r²SCAN predicts that B_Si + H near the Si$_3$N$_4$/Si(001) interface (0.7 Å into the Si from interface 1) (remark: one site in one model; includes a wider rearrangement of the stack; not checked against measurements) has a binding energy (positive if bound) relative to interstitial H 8.5 Å into the Si (Fermi level at the VBM of Si) of 1.36 eV, a binding energy (positive if bound) relative to interstitial H 8.5 Å into the Si (Fermi level at mid-gap of Si) of 1.82 eV and a binding energy (positive if bound) relative to interstitial H 8.5 Å into the Si (Fermi level at the CBM of Si) of 1.54 eV.